At the PET-OMat-S (machine-learned potential) level, C7 Hf2 Ta3 V2 [R3m] shows an energy of formation of -0.7 eV per atom.

At the r2SCAN+D3(BJ)-ATM level, Mg4 O5 V1 [I4/m] (remark: not the ground state) shows an energy of formation of -2.8 eV per atom.

According to DFT (r2SCAN), As1 Mn2 Sb1 [P-6m2] has an energy of formation of -0.3 eV per atom.

At the SevenNet-l3i5 (machine-learned potential) level, Cs2ReFBr5 [I4mm] (remark: not the ground state) shows an energy of formation of -1.3 eV per atom.

According to DFT (r2SCAN), La2AuSi2 [C2/m] has an energy of formation of -0.9 eV per atom.

According to vdW-DF2, Co1 Ni3 [P4/mmm] (remark: doubtful: it includes the strain energy of another functional's geometry) has an energy of formation of 0.1 eV per atom.

According to SevenNet-l3i5 (machine-learned potential), vacancy-ordered double perovskite K2TiCl6 [Fm-3m] has an energy of formation of -1.8 eV per atom. Measurements on it find a formation enthalpy of -1747 kJ/mol, or -2.012 eV/atom.

According to OFR2, Ga4 Se1 Te5 [P1] (remark: doubtful: it includes the strain energy of another functional's geometry) has an energy of formation of -0.4 eV per atom.

According to LAK, S3 Sr1 [Aea2] has an energy of formation of -1.3 eV per atom.

According to PET-MAD-S 1.6 (machine-learned potential), Mg1 Sc1 Y1 [P4/nmm] has an energy of formation of 0.0 eV per atom.

At the SevenNet-0 (machine-learned potential) level, Co1 La4 Sb2 [Cmmm] (remark: doubtful: it relaxed to a cell whose proportions differ from the given one's by over 8%) shows an energy of formation of -0.7 eV per atom.

At the PET-OMat-S+D3(BJ) (machine-learned potential) level, Ba2PbBr3I3 [P-62m] shows an energy of formation of -1.9 eV per atom.